DFT results

The reaction Ru(tmm)(CO)3 → Ru(tmm)(CO)2* + CO* (Ru(tmm)(CO)3 = tricarbonyl(trimethylenemethane)ruthenium) on clean Cu(111) (A = 0.88 nm² per cell) was studied in optB88-vdW//r2SCAN+rVV10 (remark: r2SCAN+rVV10 missed its lab check on barriers; a lower, reacted state exists; an approximate top, which may be no true saddle), where its activation energy Ea referenced to the adsorbed state equals 0.16 eV. Within r2SCAN+rVV10, the reaction Y(MeCp)3 → C18H20Y* + H* (by C-H scission, with the H going to the surface's N; Y(MeCp)3 = tris(methylcyclopentadienyl)yttrium) on clean (100)-oriented TiN surface (A = 1.16 nm² per cell) (remark: this method missed its lab check on barriers) is found to have an activation energy Ea referenced to the adsorbed state of 1.10 eV and an apparent barrier (transition state vs. separated reactants) of -0.03 eV. The reaction O-H* + Cu(hfac)2 → O-Cu(hfac)* + Hhfac (Cu(hfac)2 = bis(hexafluoroacetylacetonato)copper) on SiOCH model surface of methylated a-SiO₂ (2.8 Si-CH₃/nm², 1.4 OH/nm²) (A = 2.90 nm² per cell) was studied in rev-vdW-DF2//r2SCAN+rVV10 (remark: r2SCAN+rVV10 missed its lab check on barriers; one patch of a glass that a learned potential made; the slab may have a lower form), where its activation energy Ea referenced to the adsorbed state equals 1.15 eV and its apparent barrier (transition state vs. separated reactants) equals 0.16 eV. Within optB88-vdW//r2SCAN+rVV10, the reaction C4H9O3P* + H* + H2O → BuPO3H2 + OH* at a full inhibitor layer of butylphosphonic acid (bound by BuPO3H2 → PC4H10O3* + H*; 2.8 per nm²) on OH-terminated wz-CoO(0001), 5.7 bridge-bonded OH per nm², a model for cobalt's native oxide (A = 1.40 nm² per cell) (remark: r2SCAN+rVV10 missed its lab check on layers' densities and losses; a higher saddle may lie on the way; an unconfirmed saddle; includes a rearrangement of the surface; this method nearly closes the oxide's gap) is found to have an activation energy Ea referenced to the adsorbed state of 1.29 eV. Within HSE06-D3(BJ)//r2SCAN+rVV10, the reaction N-H* + Ir(MeCp)(chd) → N-Ir(MeCp)(chd·H)* (Ir(MeCp)(chd) = (1,3-cyclohexadiene)(methylcyclopentadienyl)iridium) on amorphous Si₃N₄ with 4.3 NH₂ and 4.3 NH per 100 Å² of surface (A = 1.16 nm² per cell) (remark: r2SCAN+rVV10 missed its lab check on barriers; its edge-sharing tetrahedra may be unusually reactive; one patch of a glass that a learned potential made; the saddle may be that of another motion; the slab has a lower form) is found to have an activation energy Ea referenced to the adsorbed state of 2.20 eV and an apparent barrier (transition state vs. separated reactants) of 1.13 eV. The reaction Ru(EtCp)2 → C14H17Ru* + H* (by C-H scission; Ru(EtCp)2 = bis(ethylcyclopentadienyl)ruthenium) on disordered RuO2 layer on Ru(0001), with 3.8 OH per nm² (a model of ruthenium's native oxide) (1.57 nm² cell) was studied in optB88-vdW//r2SCAN+rVV10 (remark: r2SCAN+rVV10 missed its lab check on barriers; an approximate top, which may be no true saddle; its electronic state is in doubt; one patch of a glass that a learned potential made), where its activation energy Ea referenced to the adsorbed state equals 0.79 eV and its apparent barrier (transition state vs. separated reactants) equals -0.53 eV. The reaction Ru(CO)3(tmm·H)* + H2 → Ru(CO)2(tmm·H)(H2)* + CO on Si(100)-(2×1), with one H on each dimer atom, carrying the product of Si-H* + Ru(tmm)(CO)3 → Si-Ru(CO)3(tmm·H)* (A = 1.18 nm² per cell) was studied in HSE06-D3(BJ)//r2SCAN+rVV10 (remark: not checked against measurements; from a constrained structure, not a true saddle; the precursor's own reaction is doubtful), where its activation energy Ea referenced to the adsorbed state equals 1.32 eV and its apparent barrier (transition state vs. separated reactants) equals 1.27 eV. Within HSE06-D3(BJ)//r2SCAN+rVV10, the reaction C4H9S* + H* → BuSH at a full inhibitor layer of butanethiol (bound by BuSH + OH* → C4H9S* + H2O; 3.8 per nm²) on hydroxylated (1̄11) surface of monoclinic HfO₂ with terminal and bridging OH coverages of 2.3 and 2.3 nm⁻², respectively (A = 1.31 nm² per cell) (remark: r2SCAN+rVV10 missed its lab check on layers' densities and losses; the saddle may be that of another motion) is found to have an activation energy (E_act) of 0.94 eV. The reaction Hf(NMe2)4 → C8H23HfN4* + H* (by C-H scission; Hf(NMe2)4 = tetrakis(dimethylamido)hafnium) on Ru(0001), with a full layer of H in fcc hollows (1.01 nm² cell) was studied in RPBE//r2SCAN+rVV10 (remark: r2SCAN+rVV10 missed its lab check on barriers; from a constrained structure, not a true saddle), where its activation energy Ea referenced to the adsorbed state equals 0.49 eV and its apparent barrier (transition state vs. separated reactants) equals 1.80 eV. Within rev-vdW-DF2//r2SCAN+rVV10, the reaction C8H20NSi* → CH2* + C7H18NSi* at a full inhibitor layer of butyl(dimethylamino)dimethylsilane (bound by SiMe2(nBu)(NMe2) → SiC8H20N* + ½ H2; 2.0 per nm²) on bare W(110) (1.48 nm² cell) (remark: r2SCAN+rVV10 missed its lab check on layers' densities and losses) is found to have an activation energy (E_act) of 0.15 eV. Within optB88-vdW//r2SCAN+rVV10, the reaction SiMe2(NMe2)2 → SiMe2(NMe2)* + NMe2* (SiMe2(NMe2)2 = bis(dimethylamino)dimethylsilane) on clean distorted cubic-phase TaN(100) (A = 1.54 nm² per cell) (remark: r2SCAN+rVV10 missed its lab check on barriers; a structure isn't fully relaxed; its electronic state is in doubt; the ideal slab's distortion is peculiar to this cell) is found to have an activation energy Ea referenced to the adsorbed state of 0.07 eV and an apparent barrier (transition state vs. separated reactants) of -2.16 eV. The reaction HfCp2Me2 → C12H15Hf* + H* (by C-H scission; HfCp2Me2 = bis(cyclopentadienyl)dimethylhafnium) on clean Mo(110) (A = 1.12 nm² per cell) was studied in optB88-vdW//r2SCAN+rVV10 (remark: r2SCAN+rVV10 missed its lab check on barriers; a lower path may exist; other bonds change too; the adsorbed molecule has a nearly broken bond; the saddle may be that of another motion), where its activation energy Ea referenced to the adsorbed state equals 0.75 eV.